Simulation summary

Calculations on zirconium monosulfide(101) (space group I41md, tetragonal) (half a layer of S termination above Zr, from the bulk band edges) with HSE06 yield an electron affinity of 3.37 eV. Calculations on the (210) surface of MgTe (space group F-43m) (ending in half a plane of Te over Mg, from the bulk band edges) with HSE06 yield an electron affinity of 3.64 eV. Calculations on ScInP2O8(110) (space group I-4m2, tetragonal) (2 O termination above ScP, from the bulk band edges) with HSE06 yield an electron affinity of 3.51 eV. With HSE06, we obtain for the (001) surface of BaAl2O4 (space group P212121) (ending in Ba2O2 over Al2O3, from the bulk band edges) an electron affinity of 0.06 eV. Calculations on vacancy-ordered double perovskite caesium hafnium iodide(331) (2 I (out of CsI3) termination above CsI (out of CsI3) and Hf, from the bulk band edges) with HSE06 yield an electron affinity of 3.39 eV. Calculations on the (100) surface of Ba4Si2Te5Se3 (space group P1) (ending in Te (out of TeSe) over Ba2SiTe2, from the bulk band edges) with r²SCAN+rVV10 yield an electron affinity of 3.73 eV. Calculations on CuYCaSe2S(011) (space group Cmcm, orthorhombic) (Cu termination above Se, from the bulk band edges) with r2SCAN yield an electron affinity of 4.31 eV. With r2SCAN, we obtain for Ir2BaSi9(010) (space group C2/c, monoclinic) (half a layer of Si termination above Ba, from the bulk band edges) an electron affinity of 4.36 eV.